Calculated properties

Mo1 O8 V1 W2, (010) thin film, about 10 Å thick (on the ordered crystal's own axes); DFT-HSE06 (remark: doubtful); computed electronic band gap: 0.00 eV
Ca4 Ge1 S5 in I4, no. 79; DFT-HSE06; V/N: 22.9 Å^3/atom
Ag1 Sr4 in Fdd2, no. 43; DFT-r2SCAN; electronic density of states near the Fermi level (within about 0.2 eV): 0.938 states/eV per atom
Lu1 O6 Sc1 Y2 in P2_1/c, no. 14; r2SCAN+D3(BJ)-ATM; ΔHf: -3.87 eV/atom
Nb2 Pt1 S8 Ti1 in P3m1, no. 156, W on the Nb site (site 2 of 2), 1 in 8; r2SCAN+D3(BJ); electronic density of states near the Fermi level (within about 0.4 eV): 0.347 states/eV per atom
PdNi5 in P-62m, (10-10) surface, 3.8 Å film; DFT-HSE06; magnetic moment per atom: 0.88 μB per atom
ordered CuI0.25Cl0.75 in P-43m, no. 215; DFT (LDA); ΔHf: -0.44 eV/atom
Ta2 Zr1 in Fd-3m, no. 227, neutral interstitial H atom, 24-atom cell; DFT-r2SCAN; maximum change in position of a host atom: 0.081 Å
Nb2 Ru5 Ti3 in P2/m, no. 10, (110) face, 11.2 Å film; HISS (remark: doubtful: it includes the strain energy of another functional's geometry); specific surface energy: 3.02 J/m²
Cl1 H1 K2 O1 in P2_1/m, no. 11, (010) face, 8.3 Å film; TM; valence band maximum below the vacuum level: 4.79 eV
SrPdAs in P63/mmc, (11-20) surface, 4.2 Å film; DFT-PBEsol; computed electronic band gap: 0.00 eV
AgMnTiS4 in Imma, Pb substituting for Ag, 1 in 4; DFT-PBEsol; unit-cell parameter a: 7.145 Å; lattice parameter b: 7.212 Å; lattice parameter c: 10.35 Å; average distance from the impurity site to the 4 nearest atoms: 2.621 Å; per-atom volume change ΔV/V0: 4.271 %
Li4 N2 Zn1 in R-3m, no. 166, (11-20) face, 3.6 Å film; GW (G0W0 from PBEsol); computed electronic band gap: 2.36 eV
Ti4Ru5Ga in P4/mmm, Al substituting for Ga, 1 in 4; DFT-r2SCAN; substitutional energy: -0.65 eV
Pd2 Ta1 Zn1 in P4/mmm, no. 123; PET-OMat-S (machine-learned potential); elastic stiffness c44: 89.55 GPa; VRH Poisson's ratio: 0.320; speed of sound (longitudinal, polycrystalline): 4.596 km/s; speed of sound (shear waves, polycrystal): 2.367 km/s; Debye temperature from elastic wave velocities: 317.3 K
Ag5 Au7 in C2/m, no. 12, Zn on the Ag site (next to 5 Ag and 7 Au), 1 in 15; r2SCAN+rVV10+SOC (remark: doubtful: it includes the strain energy of another functional's geometry); substitutional energy: -0.25 eV
Ir5In2Sn5 in I4mm, Pb substituting for In, 1 in 6; HISS (remark: doubtful: the average over energy may be far from the value at the Fermi level itself, and can even change the other way); electronic density of states near the Fermi level (within about 0.4 eV): 0.316 states/eV per atom
Al1 In2 P1 Sb2 in Cm, no. 8, neutral P-on-Al antisite defect (next to 2 P and 2 Sb), 36-atom cell, from the pure elements; DFT-r2SCAN; formation enthalpy: 2.12 eV
B11 TiAu in P4/nmm, (100) surface, 6.6 Å film; HISS (remark: doubtful: it includes the strain energy of another functional's geometry); specific surface energy: 2.10 J/m²
Ag1 In2 Sr1 in Cmcm, no. 63, neutral In-on-Ag antisite defect, 32-atom cell, from the pure elements; DFT-r2SCAN; formation enthalpy: -0.05 eV
Bi2 S1 Sc2 Sr2 in I4/mmm, no. 139, neutral Sr-on-Bi antisite defect, 35-atom cell; HISS; electronic density of states near the Fermi level (within about 0.4 eV): 0.770 states/eV per atom
N1 Ta1 V1 in P3m1, no. 156; PET-OMat-S (machine-learned potential); V/N: 12.2 Å^3/atom
WRuGe2 in Fm-3m, (110) surface, 4.3 Å film; DFT-r2SCAN; average nearest-neighbor distance ⟨dNN⟩: 2.588 Å; z_max − z_min of the slab's atomic positions: 2.835 Å; minimum distance between any two atoms: 2.585 Å
CsHSe in R3m, (11-20) surface, 8.4 Å film; sX-LDA (remark: doubtful: it includes the strain energy of another functional's geometry); specific surface energy: 0.20 J/m²
Mo6 Nb1 in R-3, no. 148, (10-10) face, 6.8 Å film; HSE12s; work function Φ: 4.35 eV
Pd8 Pt1 Sn2 in Immm, no. 71; DFT-HSE06; electronic density of states near the Fermi level (within about 0.4 eV): 0.370 states/eV per atom
Al1 Li2 Pt1 in F-43m, no. 216, (110) face, 12.7 Å film; DFT-r2SCAN; work function Φ: 3.90 eV
In1 S3 Si1 in C2/m, no. 12, freestanding sheet, 2 layers; r2SCAN+D3(BJ); CBM effective mass: 0.51 m_e
MgCu2SiSSe3 in Cm, (010) surface, 11.9 Å film; DFT-HSE06; average nearest-neighbor distance ⟨dNN⟩: 2.270 Å; z_max − z_min of the slab's atomic positions: 12.04 Å; minimum distance between any two atoms: 2.152 Å
Ir2PdGa3 in P4/mmm, (101) surface, 5.6 Å film; DFT-r2SCAN; computed electronic band gap: 0.00 eV
magnesium germanium nitride in I-42d, no. 122; DFT-HSE06 (remark: doubtful); ΔHf: -0.60 eV/atom
Ca2 Mo1 O5 in C2, no. 5, (100) face, 12.9 Å film; DFT (LDA); EA: 2.91 eV